wurtzite GaN [P63mc, hexagonal], pair made of an aluminum substitutional on gallium and a gallium vacancy (Al_Ga–V_Ga), charge 0, spin 3/2, about Cs symmetry, nucleus: Ga with 4 N at 1.91 to 1.96 Å, 3.83 Å from the atom with the most spin, mean of 2 alike; HSE06 (remark: the isotropic part lacks core polarization); ⁶⁹Ga principal hyperfine coupling constant (smallest in magnitude) -29.8 MHz; gallium-69 hyperfine parameter along the principal axis of second-strongest coupling -30.6 MHz; ⁶⁹Ga principal hyperfine coupling constant (largest in magnitude) -31.3 MHz
beta-Ga2O3 [C2/m, monoclinic], gallium vacancy (V_Ga), charge +1, spin 1, on the Ga site with 4 O at a mean 1.84 Å, about C1 symmetry, nucleus: Ga with 6 O at 1.91 to 2.08 Å, 1.99 Å from the atom with the most spin; HSE06 (remark: a lower, rearranged state exists; the state is in doubt; the isotropic part lacks core polarization); ⁶⁹Ga principal hyperfine coupling constant (smallest in magnitude) -38.8 MHz; gallium-69 hyperfine parameter along the principal axis of second-strongest coupling -39.0 MHz; ⁶⁹Ga principal hyperfine coupling constant (largest in magnitude) -40.1 MHz
InGaZnO4 [P2/m, monoclinic], zinc divacancy (V_Zn–V_Zn), Ga and Zn ordered in rows, charge -1, spin 1/2, about C1 symmetry, nucleus: Ga with 4 O at 1.83 to 1.88 Å, 3.96 Å from the atom with the most spin; HSE06 (remark: the isotropic part lacks core polarization); ⁶⁹Ga principal hyperfine coupling constant (smallest in magnitude) 0.02 MHz; gallium-69 hyperfine parameter along the principal axis of second-strongest coupling -0.03 MHz; ⁶⁹Ga principal hyperfine coupling constant (largest in magnitude) 1.49 MHz